Simulation summary

Formula, Space group, Case, Functional, ⁶⁹Ga quadrupole coupling constant [MHz], Local spin population from Voronoi analysis [electrons]
wurtzite gallium nitride, -, "Wᵢ defect, charge +2, spin 1, about Cs symmetry, nucleus: Ga with 3 N at 1.87 to 2.09 Å, 1 W at 2.38 Å and 5 Ga at 2.45 to 2.72 Å, part of the defect, 2.38 Å from the atom with the most spin", r2SCAN on HSE06 geometries, -65.7, 0.022
beta-gallium oxide, No. 12, "Be_{Ga}-In_{Ga} complex, charge 0, spin 1/2, on the Ga site with 4 O at a mean 1.84 Å and the Ga site with 6 O at a mean 2.00 Å, about C1 symmetry, nucleus: Ga with 6 O at 1.91 to 2.10 Å, 2.1 Å from the atom with the most spin", DD-PBE0 on HSE06 geometries, 19.0, -0.006